DFT results

Within DFT (PBE), a Ge-on-In substitution (Ge_{In}) in InAl₂GaO₆ (space group No. 146) (1 of 4 replaced) is found to have a net spin moment of the cell of 0.924 μB and a largest spin moment on one atom of 0.274 μB.
a (110)-oriented B2 ZrOs surface (13.9 Å thick) was studied in DFT (LDA), where its density of states within about 0.2 eV of the Fermi level equals 0.619 states/eV per atom.
The neutral Si vacancy (V_{Si}) in HfTaSi (space group No. 62) (24-site supercell, all Δμ = 0 relative to the elemental phases) was studied in SevenNet-0 (machine-learned potential), where its formation energy equals 3.54 eV.
a (010)-oriented Zr₂Ti₂CrN₅ surface (space group No. 71) (8.7 Å thick) was studied in DFT (PBEsol), where its density of states within about 0.2 eV of the Fermi level equals 0.375 states/eV per atom, its spin polarisation near the Fermi level equals -15.14 % and its largest spin moment on one atom equals 2.633 μB.
a (112̄0)-oriented Ga₅As₂Sb₃ surface (space group No. 160) (4.3 Å thick) was studied in DFT (PBE), where its ionization energy equals 4.97 eV.
The (010) surface of ZrTiNiSi3 (space group Amm2) (7.4 Å film) was studied in RPBE (remark: doubtful: it includes the strain energy of another functional's geometry), where its surface energy equals 1.60 J/m².
Within DFT (PBE), a (110)-oriented ScInN₂ surface (space group No. 123) (9.1 Å thick) is found to have a surface energy of 0.86 J/m².
Within DFT (PBE), a Nb-on-W substitution (Nb_{W}) in HfWN₂ (space group No. 187) (25% Nb-doped) is found to have a density of states within about 0.4 eV of the Fermi level of 0.174 states/eV per atom.
A Cr-on-Ge substitution (Cr_{Ge}) in germanium diselenide (space group No. 164) (1 of 9 replaced) was studied in DFT (LDA), where its net spin moment of the cell equals 0.000 μB and its largest spin moment on one atom equals 0.000 μB.
An Al-on-Si substitution (Al_{Si}) in GeSiO₄ (space group No. 9) (25% Al-doped) was studied in DFT (r2SCAN), where its computed widest gap near the Fermi level equals 4.367 eV and its computed gap between filled and empty levels equals 0.000 eV.
GaSc₃O₆ (space group No. 146) was studied in DFT (PBEsol), where its volume equals 11.1 Å³ per atom.
Within rev-vdW-DF2, a Sb-on-Se substitution (Sb_{Se}) in WSeTe (space group No. 187) (1 of 8 replaced) is found to have a lattice constant a of 3.440 Å, a lattice constant c of 13.46 Å, a mean distance from the doped site to its 3 nearest neighbours of 2.746 Å and a change in volume per atom of 0.357 %.
Within DFT (PBE), a Ga-on-Si substitution (Ga_{Si}) (site 1 of 7) in Ge₅Si₇ (space group No. 8) (14.3% Ga-doped) is found to have a computed gap between filled and empty levels of 0.000 eV.
The (100) surface of TaNiSi2 (space group Pmn21) (6.1 Å film) was studied in DFT (PBE), where its work function equals 4.45 eV.
Sc₂InN₃ (space group No. 11) was studied in DFT (PBEsol), where its lattice constant a equals 5.527 Å, its lattice constant b equals 3.222 Å and its lattice constant c equals 7.855 Å.
Within PET-OMat-S (machine-learned potential), neutral interstitial In (Inᵢ) in In₃P₂Sb (space group No. 3) (24-site supercell, all Δμ = 0 relative to the elemental phases) is found to have a formation energy of 2.00 eV.
thorium triselenide (space group No. 11) was studied in MACE-MPA-0+D3(BJ) (machine-learned potential) (remark: doubtful), where its bulk modulus equals 34 GPa.
Within DFT (PBE), a (100)-oriented Mg₂Zn₃O₅ surface (space group No. 12) (10.2 Å thick) is found to have an ionization energy of 5.15 eV.
Within PW91, the (11-20) surface of InGaPSb (space group R3m) (4.2 Å film) is found to have an ionization energy of 5.09 eV.
ScSbSeTe2 (space group R3m) was studied in PBE+D3(BJ), where its lattice constant a equals 4.077 Å and its lattice constant c equals 29.31 Å.
Neutral antisite Mn on the P sublattice (Mn_{P}) in manganese phosphide (space group No. 62) (32-site supercell, μ_P at the P-rich limit) was studied in PET-OMat-S (machine-learned potential), where its formation energy equals 3.84 eV.
Within PET-OMAD-S (machine-learned potential), KNa₃Ag₈S₆ (space group No. 8) is found to have a formation energy of -0.44 eV per atom.
Within HSE06+D3(BJ), neutral antisite In on the Ga sublattice (In_{Ga}) in InGaAl₂N₄ (space group No. 82) (40-atom supercell) is found to have a computed widest gap near the Fermi level of 3.247 eV and a computed gap between filled and empty levels of 3.247 eV.
1T-titanium diselenide (space group No. 164) was studied in r2SCAN+D3(BJ)-ATM, where its density of states within about 0.2 eV of the Fermi level equals 0.195 states/eV per atom and its mean Fermi velocity equals 3.429 10⁵ m/s.
A Pb-on-Ga substitution (Pb_{Ga}) (site 2 of 2) in InGaAlAs₃ (space group No. 8) (1 of 6 replaced) was studied in DFT (LDA), where its substitution energy equals 1.63 eV.
a (010)-oriented Nb₂AsP surface (space group No. 44) (5.1 Å thick) was studied in DFT (PBEsol), where its density of states within about 0.2 eV of the Fermi level equals 0.915 states/eV per atom.
Within DFT (PBE), a (110)-oriented KTlI₂ surface (space group No. 123) (6.1 Å thick) is found to have a surface energy of 0.08 J/m².
Within DFT (PBEsol), the neutral Ge vacancy (V_{Ge}) (site 4 of 6) in SnSi₅Ge₆ (space group No. 8) (36-site supercell, all Δμ = 0 relative to the elemental phases) is found to have a formation energy of 2.34 eV.
Within DFT (r2SCAN), the neutral Ti vacancy (V_{Ti}) (15-fold site) in hexagonal pentatitanium trisilicide (32-atom supercell) is found to have a density of states within about 0.4 eV of the Fermi level of 0.657 states/eV per atom.
Within DFT (PBE), ScHfCo₂ (space group No. 225) is found to have a volume of 15.5 Å³ per atom.
Within DFT (PBEsol), a neutral N interstitial in Fe2Ni (space group Immm) (27-atom cell, Fe-rich) is found to have a formation energy of -0.41 eV.
The neutral K vacancy (V_{K}) in perovskite potassium nickel trifluoride (40-site supercell, all Δμ = 0 relative to the elemental phases) was studied in DFT (PBE), where its formation energy equals 4.50 eV.